{"formula": "silicon (Si)", "case": "C at an interstitial site paired with Sb at a substitutional site, charge 0, spin 1/2, about Cs symmetry, nucleus: Si with 1 C at 1.77 Å, 2 Si at 2.31 Å and 1 Sb at 2.67 Å, 2.74 Å from the atom with the most spin", "xc": "r2SCAN on HSE06 geometries", "remark": "the isotropic part lacks core polarization", "isotropic ²⁹Si hyperfine parameter A_iso [MHz]": -28.8, "silicon-29 dipolar hyperfine coupling constant (A∥ − A_iso)/2 [MHz]": 0.37}